Simulation summary

compound & case & functional & remark & result \\
\hline
(10-10) 180° domain wall in wurtzite Al0.917La0.083N & the zigzag inversion boundary IDB*, one random arrangement of 216 sites & r2SCAN+rVV10 & - & mean bond length of Al (inside a domain) 1.907 Å; mean bond length of La (inside a domain) 2.305 Å; mean bond length of Al (at the wall) 1.901 Å; mean bond length of La (at the wall) 2.364 Å \\
(10-10) 180° domain wall in wurtzite Al0.750Yb0.250N & the zigzag inversion boundary IDB*, one random arrangement of 216 sites & r2SCAN+rVV10 & - & mean bond length of Al (inside a domain) 1.917 Å; mean bond length of Yb (inside a domain) 2.203 Å; mean bond length of Al (at the wall) 1.907 Å; mean bond length of Yb (at the wall) 2.219 Å \\
(11-20) 180° domain wall in wurtzite Al0.917Mg0.042Zr0.042N & the armchair inversion boundary, one random arrangement of 240 sites & r2SCAN+rVV10 & - & mean bond length of Al (inside a domain) 1.895 Å; mean bond length of Mg (inside a domain) 2.036 Å; mean bond length of Zr (inside a domain) 2.050 Å; mean bond length of Al (at the wall) 1.888 Å; mean bond length of Mg (at the wall) 2.030 Å; mean bond length of Zr (at the wall) 2.052 Å \\
rutile cell of 8 TiO2 formula units with substitution of 2 Al for Ti and 2 F for O & lowest arrangement found, stress-free, space group Cm & r2SCAN+rVV10 & not checked against measurements & mean bond length of Al 1.891 Å; shortest bond of Al 1.866 Å; effective coordination number of Al 6; largest displacement of Al from its ideal site 0.02 Å; mean bond length of Ti 1.929 Å; shortest bond of Ti 1.778 Å \\
aluminum- and tantalum-doped TiO2 anatase (4 Al and 4 Ta in place of titanium in 8 formula units) & lowest arrangement found, stress-free, space group P2/c & r2SCAN+rVV10 & not checked against measurements & mean bond length of Al 1.911 Å; shortest bond of Al 1.863 Å; effective coordination number of Al 5.9; largest displacement of Al from its ideal site 0.04 Å; mean bond length of Ta 1.969 Å; shortest bond of Ta 1.905 Å \\
(21-30) 180° domain wall in wurtzite Al0.833B0.167N & an IDB* with a kink every 2½ cells, whose step moves those kinks, one random arrangement of 216 sites & r2SCAN+rVV10 & - & mean bond length of Al (inside a domain) 1.878 Å; mean bond length of B (inside a domain) 1.658 Å; mean bond length of Al (at the wall) 1.871 Å; mean bond length of B (at the wall) 1.659 Å \\
rutile TiO2 with 2 Al_Ti and 1 V_O per 8-f.u. cell & lowest arrangement found, (001) film at +1% biaxial strain, space group Cm & r2SCAN+rVV10 & not checked against measurements & mean bond length of Al 1.879 Å; shortest bond of Al 1.780 Å; effective coordination number of Al 5.4; largest displacement of Al from its ideal site 0.29 Å; mean bond length of Ti 1.929 Å; shortest bond of Ti 1.746 Å \\
rutile TiO2 with 2 Al_Ti and 1 V_O per 16-f.u. cell & lowest arrangement found, (101) film clamped to the lattice of SnO2, space group P1 & r2SCAN+rVV10 & not checked against measurements; the rutile cell can't hold a distortion that may lower it; for one orientation of the dopants & mean bond length of Al 1.926 Å; shortest bond of Al 1.849 Å; effective coordination number of Al 5.8; largest displacement of Al from its ideal site 0.11 Å; mean bond length of Ti 1.935 Å; shortest bond of Ti 1.725 Å \\
rutile TiO2 with 2 Al for Ti and 1 O vacancy in 16 formula units & lowest arrangement found, (001) film at -1% biaxial strain, space group Fmm2 & r2SCAN+rVV10 & not checked against measurements; the rutile cell can't hold a distortion that may lower it & mean bond length of Al 1.895 Å; shortest bond of Al 1.868 Å; effective coordination number of Al 6; largest displacement of Al from its ideal site 0.07 Å; mean bond length of Ti 1.931 Å; shortest bond of Ti 1.757 Å \\
perovskite SrTiO3:La,Al (1 La_Sr + 1 Al_Ti per 4 f.u.) & lowest arrangement found, (001) film clamped to the lattice of SrRuO3, space group P1 & r2SCAN+rVV10 & not checked against measurements; for one orientation of the dopants & mean bond length of Al 1.933 Å; shortest bond of Al 1.912 Å; effective coordination number of Al 6; largest displacement of Al from its ideal site 0.01 Å; largest displacement of O from its ideal site 0.28 Å \\
rutile TiO2 with 2 Al for Ti and 1 O vacancy in 8 formula units & lowest arrangement found, (101) film strained 50% of the way to the lattice of SnO2, space group P1 & r2SCAN+rVV10 & not checked against measurements & mean bond length of Al 1.890 Å; shortest bond of Al 1.780 Å; effective coordination number of Al 5.4; largest displacement of Al from its ideal site 0.28 Å; mean bond length of Ti 1.933 Å; shortest bond of Ti 1.750 Å \\
Ti-site co-substituted SrTiO3 perovskite (1 Al + 1 Nb, 8-f.u. cell) & lowest arrangement found, stress-free, space group Pm & r2SCAN+rVV10 & not checked against measurements & mean bond length of Al 1.934 Å; shortest bond of Al 1.932 Å; effective coordination number of Al 6; largest displacement of Al from its ideal site 0.02 Å; largest displacement of O from its ideal site 0.28 Å \\